DFT results

At the PBEsol + non-self-consistent spin-orbit coupling on rescaled r²SCAN geometries level, an unsupported (100) film with a thickness of 2.99 nm, made of niobium (Nb) (space group Im-3m) (18 monolayers, 300 K, transport along [011]) (remark: not checked against measurements) shows a Sharvin conductance per unit width with EF shifted by -0.2 eV of 60.0 G₀/nm, a Sharvin conductance per unit width with EF shifted by -0.1 eV of 55.1 G₀/nm, a Sharvin conductance per unit width with EF shifted by +0.1 eV of 46.2 G₀/nm and a Sharvin conductance per unit width with EF shifted by +0.2 eV of 39.8 G₀/nm.

According to ωB97X-D3(BJ), gaseous Si(vinyl)Cl2 (name: dichloro(vinyl)silicon) has an E_ZPE of 1.265 eV, a lowest vibrational frequency in the harmonic approximation of 86 cm⁻¹ and a highest vibrational frequency in the harmonic approximation of 3240 cm⁻¹.

At the ωB97M-V//r²SCAN+rVV10 level, the etch step (*CH2)2(*O)SiF + H(g) → (*CH2)(*O)SiF• + *CH3 (H• breaking the Si-C back bond, from the C side; CH2 in place of two of the site's O neighbours) on hydroxylated low-cristobalite SiO2(101) with 4.9 non-geminal silanols per nm² (lateral cell area of 1.63 nm²) (remark: not checked against measurements; the product probably lies well above its usual form) shows a product energy with respect to the separated reactants of -0.05 eV.

At the B2GP-PLYP-D3(BJ)//ωB97X-D3(BJ) level, the dissociation of an isolated TaF(NH2) molecule into Ta(NH2) and F⁻ upon capture of a free electron (remark: not checked against measurements; a ground state's spin is unsure; spin-contaminated) shows a thermochemical threshold Eth(0 K) of 3.18 eV.

According to LDA on r²SCAN+rVV10 geometries, a short-circuited TiN(111)/Hf0.5Zr0.5O2(001)/TiN(111) capacitor with a polar Pca2_1 film and Ti-terminated electrodes (8 cation planes thick, ordered alloy, rock-salt TiN strained to fit the film, abrupt single-domain model, polarization counted from cubic fluorite, with 1 O added for each outermost cation at its top interface, at the top electrode) (remark: the same calculation in r2SCAN+rVV10 missed its lab check; a band edge is near the Fermi level in r2SCAN+rVV10, so carriers may spill into the film; includes any change in the interface's bonding) has a ΔΦB for electrons (P away from electrode − P toward electrode) of 1.00 eV.

At the TASK level, near-interfacial H_i defect in an a-Al2O3/a-In3GaZn2O8 stack (on the a-In3GaZn2O8 side, 0.5 Å from interface 1, bonds: 1 O at charge +1, 1 In and 1 Zn at charge -1) (remark: one site in one model; a metastable level in HSE06; the glass itself may hold the carrier; the same calculation in HSE06 missed its lab check) shows a 0/-1 CTL referenced to the VBM of amorphous In3GaZn2O8 of 0.55 eV.

At the scalar-relativistic r²SCAN level, an isolated pair of neutral H and Ca atoms (lowest electronic state found, classical scattering by the repulsive part of the potential, Ca striking H at rest, by laboratory energy) (remark: not checked against measurements) shows a nuclear contribution to the stopping cross section at 4076 eV of 162 eV Å², a nuclear contribution to the stopping cross section at 12228 eV of 206 eV Å², a nuclear contribution to the stopping cross section at 40760 eV of 199 eV Å² and a nuclear contribution to the stopping cross section at 122280 eV of 156 eV Å².

According to HISS, an Y-on-Hf substitution (YHf) in baddeleyite-type hafnium oxide (net spin moment: 1 μB for charge 0, 0 μB for charge -1) (remark: the same atoms are lower as another defect; the host itself traps this carrier about as well; this method missed its lab check) has a (0/-1) CTL above the VBM of 1.01 eV and a (0/-1) CTL below the CBM of 5.56 eV.

At the harmonic transition-state theory on RPBE//rev-vdW-DF2 level, the reaction NH* + O* → OH* + N* on Sc/Si-terminated ScSi(010) (axes c < a < b) (remark: a lower minimum than the products' lies just after the saddle) shows a log10 of the reverse rate constant in s⁻¹ at 300 °C, per site at unit coverages of 12.7.

According to r2SCAN, interstitial O in wurtzite AlN (space group P63mc) (charge 0) has a Bader atomic charge at a single Al site (distance to defect centre: 4.0 Å) of 2.40 e and a Bader atomic charge at a single N site (distance to defect centre: 4.3 Å) of -2.41 e.

According to r²SCAN ΔSCF, a pair made of substitutional N and substitutional O (NC–OC) in carbon (C) (space group Fd-3m) (charge +1, atom: O with 3 C at 1.51 to 1.52 Å, part of the defect) (remark: such values missed their lab check) has an O 1s BE shift referenced to the O_i defect with charge 0 of 3.16 eV, an O 1s BE shift due to initial-state effects, relative to the O_i defect at q = 0 of 4.34 eV and a final-state component of the O 1s CLS (vs. O_i with q = 0) of -1.18 eV.

According to ωB97M-V//ωB97X-D3(BJ), the gas-phase dissociative ionization e⁻ + Si(nPr) → Si + nPr⁺ (rearranged) + 2 e⁻ (remark: not checked against measurements) has a thermochemical threshold Eth(0 K) of 9.95 eV.

At the rev-vdW-DF2 level, alpha-MoSi2 (space group I4/mmm) shows a nearest-neighbour Mo-Mo distance of 3.215 Å, a shortest molybdenum-silicon distance of 2.616 Å and a nearest-neighbour Si-Si distance of 2.590 Å.

According to rev-vdW-DF2, cyclo[CH2CH2CH2CH2CH2CH2](ads) on Ni(111) (remark: this method missed its lab check on binding energies) has a ΔG_ads (harmonic approximation, 200 °C, 10 Pa) of 0.48 eV, a ΔG_ads (harmonic approximation, 300 °C, 10 Pa) of 0.70 eV and a ΔG_ads (harmonic approximation, 400 °C, 10 Pa) of 0.92 eV.

According to dielectric-dependent range-separated hybrid r²SCAN, Ge on S's site in free-standing monolayer 2H-MoS2 (remark: such values missed their lab check) has a (-1/-2) CTL above the VBM of 2.60 eV, a (-1/-2) CTL below the CBM of 0.16 eV and a (-1/-2) transition level referenced to vacuum of -4.06 eV.

According to r²SCAN+rVV10, tetragonal (P42/nmc) Hf0.5Zr0.5O2 doped with 6.25 at.% Ce (cation basis) (epitaxially strained to the (111) plane of the polar phase at -2% biaxial strain, in its own lowest-energy orientation, single Hf15Zr15Ce2O64 SQS) (remark: this method missed its lab check; the tetragonal cell is distorted, and is tetragonal only on average) has an energy relative to the polar orthorhombic Pca2_1 film of 14.9 meV per formula unit.

At the LAK with a full core hole on r²SCAN geometries level, an O atom (neighbours Zn at 1.94 Å (which has 4 O), In at 2.09 Å (6 O), In at 2.15 Å (6 O), Zn at 2.17 Å (5 O)) in a-In–Ga–Zn–O with cation ratio In:Ga:Zn = 4:2:3 (defect-free quenched configuration #2, spectral broadening 1 eV, measured ZnO peak used as the energy calibration standard) (remark: not checked against measurements; a learned potential made the glass) shows a X-ray absorption cross-section σ at O K-edge peak 1 of 3 of 0.88 Mb, a σ_peak (O K-edge, 2nd of 3 peaks) of 0.82 Mb and a photoabsorption cross-section σ at the 3rd of 3 O K-edge peaks of 0.69 Mb.

At the r²SCAN+rVV10 level, the reaction O-Zr(NMe2)3* → O-Zr(NMe2)(NMeCH2)* + HNMe2 (hydrogen transfer between ligands; following O-H* + Zr(NMe2)4 → O-Zr(NMe2)3* + HNMe2; the grafted Zr is bonded to two O of the surface) on hydroxylated monoclinic ZrO2(-111), with 4.5 bridging OH per nm² (1.33 nm² cell) shows a product-state bond length of the newly formed Zr–C bond of 2.26 Å.

According to PBEsol ΔSCF on r²SCAN+rVV10 geometries, a C atom (in C8H12Pt; bonded to 3 C) of reacted Pt(MeCp)Me3 (split into C8H12Pt (on Al and Ru), CH3 (on Al and Ru) and H (on Ru)) on bare RuAl(110) surface (adsorbed at an areal density of 1.00/nm²) (remark: not checked against measurements; other products may be lower) has a core-level C 1s binding-energy shift (relative to C bonded to 3 C and Pt in gaseous Pt(MeCp)Me3, after adding the adsorbate-free surface's work function) of -1.84 eV.

According to PBEsol, polar Pca2₁ HfO2 with cation-site fractions of 12.5% In and 12.5% Ta (stress-free cell, one SQS of composition Hf24In4Ta4O64, uniform +P to -P reversal, polar ↔ spacer layers) (remark: not checked against measurements) has a polarization switching barrier of 55.6 meV per formula unit, an energy difference between the reversed and initial states at fixed dopant positions of 0.0 meV per formula unit and a c-axis spontaneous polarization, half the polarization change on switching of 53.6 μC cm⁻².

According to r²SCAN+rVV10//rev-vdW-DF2, SiClF* → SiF* + Cl* on the Si-terminated Mo3Si(110) surface (remark: not checked against measurements) has a reaction energy E_rxn, non-interacting separate adsorbates of 0.09 eV.

According to PBE0-D3(BJ), the gas-phase reaction NbCl5 + SiH4 → NbHCl4 + SiH3Cl has a modulus of the imaginary harmonic frequency of the transition structure of 228 cm⁻¹, a RTS(Si-H) for bond breaking of 1.687 Å, a RTS(Nb-Cl) for bond breaking of 2.571 Å, a RTS(Nb-H) for bond formation of 1.829 Å and a RTS(Cl-Si) for bond formation of 2.355 Å.

According to PBEsol on rescaled r²SCAN geometries, O at a vacancy trap on the N sublattice of AlTiN2 (space group I41/amd) (remark: not checked against measurements) has a log10 of the vacancy concentration per host atom required to trap 50% of the O at 100 °C of -81.9, a log10 of the vacancy concentration per host atom required to trap 50% of the O at 400 °C of -45.4 and a log10 of the vacancy concentration per host atom required to trap 50% of the O at 800 °C of -28.6.

According to optB88-vdW//r²SCAN+rVV10, an inhibitor layer of trimethylamine (bound by NMe3 → C3H8N* + ½ H2) on W (110), bare (lateral cell area: 1.48 nm²) (remark: r2SCAN+rVV10 missed its lab check on layers' densities and losses) has a reaction energy per added molecule from 0 to 0.7 per nm² of -1.27 eV and a reaction energy per added molecule from 0.7 to 1.3 per nm² of -1.12 eV.